Computed values

| Compound | Functional | Remark | Result |
|---|---|---|---|
| a-As2TeSe2 | r²SCAN+rVV10 | a learned potential made the glass; this method failed its lab check; its conductivities tend to be low | Allen-Feldman thermal conductivity (600 K) 0.141 W/(m K) |
| amorphous tin-antimony-selenium (5 at.% Sn, 17 at.% Sb and 78 at.% Se) | r²SCAN+rVV10 | a learned potential made the glass; this method failed its lab check; its conductivities tend to be low | Allen-Feldman thermal conductivity (100 K) 0.128 W/(m K); Allen-Feldman thermal conductivity (150 K) 0.134 W/(m K); Allen-Feldman thermal conductivity (200 K) 0.137 W/(m K); Allen-Feldman thermal conductivity (250 K) 0.138 W/(m K); Allen-Feldman thermal conductivity (400 K) 0.140 W/(m K); Allen-Feldman thermal conductivity (500 K) 0.140 W/(m K) |
| amorphous Ge37Sb5Se58 | r²SCAN+rVV10 | a learned potential made the glass; this method failed its lab check; its conductivities tend to be low | Allen-Feldman thermal conductivity (600 K) 0.170 W/(m K) |
| amorphous Al79La16Ti5 oxide | r²SCAN+rVV10 | a learned potential made the glass; this method failed its lab check; its conductivities tend to be low | Allen-Feldman thermal conductivity (600 K) 1.41 W/(m K) |
| a-Si-Zr-Zn-O (cation ratio Si:Zr:Zn = 66:23:11) | r²SCAN+rVV10 | a learned potential made the glass; this method failed its lab check; its conductivities tend to be low | Allen-Feldman thermal conductivity (600 K) 0.893 W/(m K) |
| amorphous gallium-germanium-antimony-tellurium (6 at.% Ga, 13 at.% Ge, 28 at.% Sb and 53 at.% Te) | r²SCAN+rVV10 | a learned potential made the glass; this method failed its lab check; its conductivities tend to be low | Allen-Feldman thermal conductivity (100 K) 0.152 W/(m K); Allen-Feldman thermal conductivity (150 K) 0.158 W/(m K); Allen-Feldman thermal conductivity (200 K) 0.160 W/(m K); Allen-Feldman thermal conductivity (250 K) 0.162 W/(m K); Allen-Feldman thermal conductivity (400 K) 0.163 W/(m K); Allen-Feldman thermal conductivity (500 K) 0.163 W/(m K) |
| a-Hf-La-Al-Ba-O (cation ratio Hf:La:Al:Ba = 37:31:25:7) | r²SCAN+rVV10 | a learned potential made the glass; this method failed its lab check; its conductivities tend to be low | Allen-Feldman thermal conductivity (100 K) 0.372 W/(m K); Allen-Feldman thermal conductivity (150 K) 0.505 W/(m K); Allen-Feldman thermal conductivity (200 K) 0.603 W/(m K); Allen-Feldman thermal conductivity (250 K) 0.673 W/(m K); Allen-Feldman thermal conductivity (400 K) 0.783 W/(m K); Allen-Feldman thermal conductivity (500 K) 0.817 W/(m K) |
| amorphous antimony-tellurium-selenium (59 at.% Sb, 23 at.% Te and 18 at.% Se) | r²SCAN+rVV10 | a learned potential made the glass; this method failed its lab check; its conductivities tend to be low | Allen-Feldman thermal conductivity (100 K) 0.153 W/(m K); Allen-Feldman thermal conductivity (150 K) 0.159 W/(m K); Allen-Feldman thermal conductivity (200 K) 0.162 W/(m K); Allen-Feldman thermal conductivity (250 K) 0.163 W/(m K); Allen-Feldman thermal conductivity (400 K) 0.164 W/(m K); Allen-Feldman thermal conductivity (500 K) 0.165 W/(m K) |
| a-Ti-Hf-Y-O (cation ratio Ti:Hf:Y = 44:32:24) | r²SCAN+rVV10 | a learned potential made the glass; this method failed its lab check; its conductivities tend to be low | Allen-Feldman thermal conductivity (600 K) 1.09 W/(m K) |
| a-ITZO (In:Sn:Zn = 72:22:6) | r²SCAN+rVV10 | a learned potential made the glass; this method failed its lab check; its conductivities tend to be low | Allen-Feldman thermal conductivity (100 K) 0.439 W/(m K); Allen-Feldman thermal conductivity (150 K) 0.576 W/(m K); Allen-Feldman thermal conductivity (200 K) 0.671 W/(m K); Allen-Feldman thermal conductivity (250 K) 0.735 W/(m K); Allen-Feldman thermal conductivity (400 K) 0.833 W/(m K); Allen-Feldman thermal conductivity (500 K) 0.862 W/(m K) |
| amorphous Y72Al15Hf13 oxide | r²SCAN+rVV10 | a learned potential made the glass; this method failed its lab check; its conductivities tend to be low | Allen-Feldman thermal conductivity (600 K) 1.03 W/(m K) |
| a-Nb-Ta-Ti-Te-O (cation ratio Nb:Ta:Ti:Te = 51:17:12:20) | r²SCAN+rVV10 | a learned potential made the glass; this method failed its lab check; its conductivities tend to be low | Allen-Feldman thermal conductivity (100 K) 0.363 W/(m K); Allen-Feldman thermal conductivity (150 K) 0.496 W/(m K); Allen-Feldman thermal conductivity (200 K) 0.590 W/(m K); Allen-Feldman thermal conductivity (250 K) 0.658 W/(m K); Allen-Feldman thermal conductivity (400 K) 0.772 W/(m K); Allen-Feldman thermal conductivity (500 K) 0.809 W/(m K) |